Relaxed structures from a DFT study of Sn substituting for Ni at the coincidence interface of NiAl(110) with O-terminated α-quartz SiO2(0001)

They can include metastable forms and reference structures, such as a clean host or a free molecule. Learned potentials proposed many of the starting structures, and made any amorphous part.

A slab (Al92Ni91O96Si40Sn, net moment 1.9 μB), relaxed in r2SCAN with the first 54 atoms held:
320
Lattice="8.5906 0 0 0 20.2483 0 0 0 36.5" pbc="T T F"
Si 1.721 12.199 15.049
O 2.204 10.683 15.067
Si 1.805 7.101 15.336
Si 5.924 9.851 15.316
Si 1.688 17.089 15.341
Si 6.051 14.707 15.378
Si 6.151 19.43 15.353
Si 1.35 2.234 15.541
Si 5.831 4.633 15.468
O 5.475 0.411 16.125
O 1.165 8.38 16.137
O 6.087 8.532 16.229
O 5.422 11.062 16.289
O 6.557 13.489 16.318
O 2.344 15.921 16.283
O 1.01 3.581 16.354
O 2.326 6.003 16.386
O 5.229 15.69 16.383
O 0.728 17.831 16.438
O 6.41 18.176 16.367
O 6.87 3.853 16.504
Al 2.36 9.73 16.47
O 1.416 0.973 16.603
O 4.889 5.296 16.65
O 1.46 12.817 16.575
Al 8.49 4.444 17.481
Al 3.287 5 17.531
Al 5.874 12.322 17.498
Al 5.809 16.915 17.548
Al 3.006 16.685 17.829
Al 0.069 16.781 17.811
Al 0.117 0.612 17.944
Al 2.833 0.674 17.907
Al 5.644 0.659 17.853
Al 0.334 8.46 17.875
Al 0.188 12.48 17.932
Al 2.891 12.56 17.924
Ni 1.487 14.754 17.912
Al 5.774 8.43 17.958
Ni 4.417 14.513 18.017
Ni 7.367 14.653 18.017
Al 5.869 4.613 18.116
Ni 4.17 10.477 18.078
Ni 1.561 18.764 18.133
Ni 7.201 18.951 18.122
Ni 7.101 2.482 18.219
Ni 1.925 3.15 18.195
Ni 1.363 6.28 18.234
Ni 4.206 18.799 18.171
Ni 4.3 2.659 18.31
Ni 7.466 6.517 18.319
Ni 7.521 10.481 18.267
Ni 2.962 8.428 18.371
Ni 1.549 10.507 18.466
O 3.62 18.617 6.502
O 4.514 12.817 6.594
O 8.094 16.005 6.606
O 0.291 10.148 6.721
O 0.009 0.393 6.843
O 4.613 2.854 6.846
O 8.558 5.291 6.85
O 4.347 7.27 6.869
O 5.252 11.876 7.678
O 0.923 4.361 7.766
O 5.014 16.924 7.787
O 0.912 19.725 7.817
O 5.273 1.83 7.907
O 0.965 9.303 7.919
Si 7.527 16.323 8.05
Si 3.85 18.122 8.015
O 5.217 6.63 8.067
Si 4.05 12.87 8.143
Si 8.335 10.337 8.232
O 6.293 17.476 8.17
Si 8.288 0.369 8.43
Si 4.067 2.819 8.366
Si 8.297 5.2 8.44
Si 3.971 7.627 8.402
O 2.629 12.287 8.579
O 6.916 9.771 8.677
O 6.962 14.954 8.743
O 2.581 17.402 8.699
O 2.621 2.279 8.758
O 7.056 4.423 9.071
O 2.669 7.04 9.106
O 4.365 9.041 9.065
O 0.115 11.643 9.105
O 4.423 14.1 9.107
O 8.554 17.044 9.089
O 4.404 19.228 9.069
O 7.016 19.919 9.059
O 0.129 1.601 9.385
O 4.447 3.979 9.425
O 0.093 6.423 9.422
Si 5.734 9.573 9.749
Si 1.529 12.128 9.747
Si 5.807 14.618 9.796
Si 1.384 17.335 9.763
Si 5.695 19.638 9.929
Si 1.565 2.075 9.953
Si 5.846 4.386 10.13
Si 1.427 6.998 10.13
O 5.404 10.953 10.513
O 1.347 13.518 10.525
O 1.289 18.725 10.61
O 5.352 0.792 10.682
O 1.101 8.477 10.688
O 5.47 15.914 10.69
O 1.327 3.461 10.762
O 5.669 5.838 10.816
O 6.234 8.461 10.813
O 2.007 10.987 10.79
O 6.306 13.432 10.78
O 1.713 16.149 10.815
O 2.146 0.959 10.964
O 5.999 18.516 11.058
O 6.157 3.274 11.268
O 1.823 5.999 11.357
Si 1.655 9.666 11.636
Si 5.829 12.111 11.555
Si 1.589 14.736 11.551
Si 6.063 7.13 11.69
Si 5.787 17.074 11.747
Si 1.778 19.813 11.689
Si 5.725 1.824 11.849
Si 1.515 4.524 11.953
O 3.014 9.156 12.33
O 2.978 14.537 12.372
O 7.461 6.893 12.469
O 7.064 11.631 12.46
O 4.531 12.421 12.476
O 0.285 14.746 12.535
O 3.07 19.316 12.513
O 7.15 16.767 12.577
O 4.382 2.006 12.743
O 0.517 10.003 12.728
O 4.487 17.105 12.73
O 0.581 20.115 12.73
O 6.929 1.279 12.766
O 0.125 4.592 12.815
O 4.872 7.339 12.763
O 2.749 4.112 12.926
Si 3.886 13.626 13.338
Si 3.948 8.472 13.431
Si 8.174 15.881 13.443
Si 8.122 11.024 13.493
Si 3.876 18.369 13.533
Si 8.121 0.66 13.641
Si 8.047 5.869 13.562
Si 3.683 3.058 13.72
O 0.822 16.733 14.042
O 4.851 9.607 14.132
O 5.102 14.36 14.113
O 5.176 19.107 14.118
O 0.359 12.251 14.18
O 0.23 1.899 14.435
O 0.664 6.548 14.374
O 4.873 3.827 14.5
O 2.901 13.115 14.5
O 6.825 5.527 14.576
O 3.068 7.731 14.569
O 7.354 10.219 14.66
O 7.588 19.859 14.745
O 2.796 2.309 14.84
O 7.402 15.331 14.755
O 2.925 17.975 14.787
Ni 7.177 16.69 19.727
Ni 4.481 12.614 19.769
Ni 7.213 12.614 19.826
Ni 4.453 16.679 19.782
Ni 7.222 0.532 19.923
Al 0.118 14.622 19.907
Al 2.967 14.638 19.878
Al 5.85 14.646 19.908
Ni 1.525 16.649 19.852
Ni 1.518 0.438 19.982
Ni 4.357 0.492 19.989
Al 0.158 2.541 19.959
Ni 7.336 4.528 20.026
Ni 4.301 4.556 20.019
Al 5.812 6.529 20.039
Al 2.989 6.612 20.006
Ni 7.273 8.548 19.994
Al 5.837 10.589 19.978
Ni 1.553 12.594 20.016
Al 0.064 18.697 19.985
Al 5.799 18.741 19.991
Al 5.794 2.545 20.128
Ni 1.557 4.577 20.141
Ni 4.52 8.581 20.124
Al 2.918 18.686 20.058
Al 2.914 2.481 20.176
Al 0.156 6.569 20.217
Ni 1.478 8.592 20.245
Al 0.078 10.596 20.236
Al 3.061 10.557 20.165
Ni 1.545 14.634 21.895
Ni 7.244 14.65 21.936
Ni 4.414 14.661 21.911
Al 0.075 16.654 21.913
Al 2.967 16.654 21.92
Al 5.831 16.674 21.92
Al 0.078 0.475 21.994
Al 2.942 0.461 22.041
Al 5.822 0.475 22.012
Ni 7.282 2.497 22.027
Al 0.085 12.643 22.009
Al 3.017 12.636 21.99
Al 5.821 12.639 21.951
Ni 1.485 18.677 22.015
Ni 4.398 18.678 21.998
Ni 7.249 18.695 22.004
Ni 1.482 2.502 22.083
Ni 4.389 2.496 22.092
Al 0.102 4.529 22.115
Al 2.966 4.533 22.123
Al 5.828 4.52 22.073
Ni 4.41 6.54 22.05
Ni 7.231 6.521 22.093
Ni 1.588 6.559 22.138
Al 3.001 8.57 22.127
Al 5.867 8.561 22.103
Ni 1.573 10.608 22.131
Ni 4.457 10.595 22.1
Ni 7.205 10.624 22.103
Al 0.075 8.572 22.154
Ni 1.504 0.502 24.035
Ni 4.397 0.481 24.033
Ni 7.254 0.476 24.034
Ni 1.567 12.617 24.023
Ni 7.231 12.637 24.02
Al 0.096 14.648 23.97
Al 2.976 14.652 23.967
Al 5.818 14.663 23.97
Ni 1.53 16.657 23.961
Ni 4.387 16.691 23.989
Ni 7.246 16.672 24.006
Al 0.105 18.693 24.02
Al 2.929 18.698 24.005
Al 5.82 18.701 24.013
Al 0.084 2.518 24.097
Al 2.949 2.508 24.089
Al 5.84 2.492 24.094
Ni 4.416 4.501 24.138
Ni 1.528 4.551 24.148
Al 3 6.545 24.144
Al 5.822 6.542 24.137
Al 0.1 6.553 24.127
Ni 4.422 8.568 24.123
Al 0.101 10.605 24.093
Al 2.989 10.602 24.101
Al 5.838 10.603 24.115
Ni 4.408 12.625 24.069
Ni 7.251 4.532 24.162
Ni 1.542 8.576 24.154
Ni 7.264 8.58 24.153
Al 0.11 0.485 26.048
Al 2.931 0.486 26.035
Al 0.098 12.639 25.985
Ni 1.545 14.636 25.968
Ni 4.401 14.683 25.983
Ni 7.226 14.671 26.003
Al 0.138 16.657 25.998
Al 2.949 16.671 26.047
Al 5.782 16.72 26.046
Ni 4.306 18.728 25.961
Ni 7.315 18.689 25.981
Al 5.828 0.426 26.082
Ni 1.528 2.513 26.095
Ni 4.393 2.484 26.109
Ni 7.257 2.501 26.112
Al 2.973 4.519 26.146
Ni 1.568 6.559 26.125
Ni 7.244 6.556 26.137
Al 2.989 8.582 26.131
Al 5.821 8.58 26.136
Ni 1.537 10.601 26.093
Ni 4.405 10.602 26.089
Ni 7.28 10.604 26.109
Al 3.012 12.632 26.126
Al 5.814 12.628 26.102
Ni 1.531 18.693 26.087
Al 5.818 4.524 26.181
Al 0.105 4.551 26.184
Ni 4.399 6.554 26.202
Al 0.112 8.547 26.179
Ni 1.468 12.623 27.92
Ni 7.358 12.566 27.948
Ni 7.306 16.609 27.923
Ni 5.783 18.626 27.866
Ni 1.556 0.448 27.985
Ni 4.328 0.499 27.991
Ni 7.295 0.519 27.999
Ni 1.567 4.477 28.067
Ni 0.12 6.465 28.105
Ni 1.579 8.615 28.087
Ni 7.248 8.635 28.087
Ni 4.386 8.653 28.068
Al 5.846 10.626 28.143
Al 0.129 14.598 28.07
Al 2.867 14.635 28.081
Ni 4.375 16.55 28.071
Ni 1.478 16.72 28.081
Al 0.013 18.76 28.095
Al 0.119 2.474 28.218
Al 2.959 2.49 28.231
Al 5.814 2.457 28.165
Ni 7.249 4.487 28.151
Ni 4.364 4.571 28.165
Al 5.902 6.642 28.225
Al 0.135 10.622 28.216
Al 2.955 10.661 28.156
Al 3.071 18.659 28.154
Al 2.882 6.574 28.272
Sn 5.758 14.434 28.477
Al 5.817 20.047 29.686
Al 0.108 7.987 29.794
Al 5.988 17.34 29.828
Al 8.589 16.713 29.95
Al 5.825 4.54 29.997
